{"compound": "tetragonal rutile SnO2", "system": "+3.6% biaxial (110) strain at constant perpendicular cell length", "method": "PET-OMat-S (machine-learned potential)", "E_strain [meV per atom]": 43.86, "mean biaxial stress (tension positive) [GPa]": 14.07}
{"compound": "Ca4H6BrCl", "space_group": "C2/m", "system": "+0.75% (010) biaxial strain", "method": "r²SCAN+D3(BJ)", "E_strain [meV per atom]": 0.457, "mean biaxial stress (tension positive) [GPa]": 0.683}
{"compound": "Zr3S2Se4", "space_group": "P-3m1", "system": "+2% (0001) biaxial strain", "method": "rVV10+SOC", "E_strain [meV per atom]": 8.029, "mean biaxial stress (tension positive) [GPa]": 2.489}
{"compound": "SrCaBi2O6", "space_group": "R3", "system": "-2.25% biaxial strain in the (10-10) plane", "method": "rev-vdW-DF2", "E_strain [meV per atom]": 6.638, "mean biaxial stress (tension positive) [GPa]": -3.028}
{"compound": "chalcopyrite AgGaS2", "space_group": "I-42d", "system": "-4.5% biaxial strain in the (001) plane, other dimensions held", "method": "DFT-r2SCAN", "E_strain [meV per atom]": 46.48, "mean biaxial stress (tension positive) [GPa]": -8.568}
{"compound": "Al4PAs3", "space_group": "P-4m2", "system": "+3% biaxial strain in the (001) plane", "method": "DFT-PBEsol", "E_strain [meV per atom]": 12.97, "mean biaxial stress (tension positive) [GPa]": 3.041}
{"compound": "SnCd3Se4", "space_group": "I-42m", "system": "+1% axial strain in the [100] direction", "method": "DFT-PBEsol", "E_strain [meV per atom]": 0.156, "uniaxial tensile stress (negative in compression) [GPa]": 0.168}
{"compound": "SnPbSeS", "space_group": "Pmm2", "system": "+1% (100) biaxial strain", "method": "r²SCAN+rVV10+SOC", "E_strain [meV per atom]": 1.495, "mean biaxial stress (tension positive) [GPa]": 0.872}
{"compound": "L10 PtV", "system": "+2% axial strain in the [001] direction", "method": "PET-OMat-S (machine-learned potential)", "E_strain [meV per atom]": 4.831, "uniaxial tensile stress (negative in compression) [GPa]": 5.371}
{"compound": "Hg3MgSeTe3", "space_group": "R3m", "system": "-0.8% (0001) biaxial strain", "method": "SOGGA", "E_strain [meV per atom]": 0.986, "mean biaxial stress (tension positive) [GPa]": -0.601}
{"compound": "InAl4As2Sb3", "space_group": "Cm", "system": "-2% uniaxial strain along [010]", "method": "PET-OMAD-S+D3(BJ) (machine-learned potential)", "E_strain [meV per atom]": 2.364, "uniaxial tensile stress (negative in compression) [GPa]": -1.444}
{"compound": "CsCdTlCl6", "space_group": "P312", "system": "-1.5% biaxial strain in the (0001) plane", "method": "rev-vdW-DF2", "E_strain [meV per atom]": 1.279, "mean biaxial stress (tension positive) [GPa]": -0.362}
{"compound": "Li2AgPS4", "space_group": "I-42m", "system": "shear strain of +4.5% between the [100] and [001] directions", "method": "optB86b-vdW", "E_strain [meV per atom]": 2.066, "shear stress [GPa]": 0.748}
{"compound": "Y2La2O4TeSe", "space_group": "Amm2", "system": "-2% (001) biaxial strain", "method": "DFT-PBEsol", "E_strain [meV per atom]": 9.668, "mean biaxial stress (tension positive) [GPa]": -4.115}
{"compound": "Li6S2Se", "space_group": "I4/mmm", "system": "-1.5% biaxial strain in the (001) plane", "method": "optB88-vdW", "E_strain [meV per atom]": 2.290, "mean biaxial stress (tension positive) [GPa]": -1.394}
{"compound": "YTeH", "space_group": "P-6m2", "system": "-3.6% axial strain in the [0001] direction", "method": "DFT-r2SCAN", "E_strain [meV per atom]": 11.32, "uniaxial tensile stress (negative in compression) [GPa]": -5.088}
{"compound": "InSc3Sr2O8", "space_group": "Cm", "system": "+0.75% (100) biaxial strain", "method": "DFT-r2SCAN", "E_strain [meV per atom]": 1.225, "mean biaxial stress (tension positive) [GPa]": 2.020}
{"compound": "Zn5Au", "space_group": "P-62m", "system": "-1.5% (0001) biaxial strain", "method": "MACE-MPA-0 (machine-learned potential)", "E_strain [meV per atom]": 1.465, "mean biaxial stress (tension positive) [GPa]": -1.016}
{"compound": "Cu3N", "space_group": "Pm-3m", "system": "+1.6% (110) biaxial strain", "method": "PBEsol+U", "E_strain [meV per atom]": 3.373, "mean biaxial stress (tension positive) [GPa]": 2.405}
{"compound": "WSnCu6Se4S4", "space_group": "Imm2", "system": "+2.4% biaxial (010) strain at constant perpendicular cell length", "method": "r²SCAN+SOC", "E_strain [meV per atom]": 9.635, "mean biaxial stress (tension positive) [GPa]": 2.894}
{"compound": "AlBAsSb", "space_group": "Pmm2", "system": "+1% biaxial (001) strain at constant perpendicular cell length", "method": "PET-MAD-S 1.6 (machine-learned potential)", "E_strain [meV per atom]": 2.065, "mean biaxial stress (tension positive) [GPa]": 1.572}
{"compound": "Pd5Rh", "space_group": "P4/mmm", "system": "-3% (100) biaxial strain", "method": "PET-OMat-S (machine-learned potential)", "E_strain [meV per atom]": 20.70, "mean biaxial stress (tension positive) [GPa]": -7.306}
{"compound": "Zn2Hg4Se5Te", "space_group": "P3m1", "system": "+1% biaxial strain in the (10-10) plane", "method": "HISS", "E_strain [meV per atom]": 1.733, "mean biaxial stress (tension positive) [GPa]": 0.955}
{"compound": "Ga2In3P2Sb3", "space_group": "C2", "system": "-0.8% (010) biaxial strain", "method": "r²SCAN+D3(BJ)", "E_strain [meV per atom]": 0.992, "mean biaxial stress (tension positive) [GPa]": -0.712}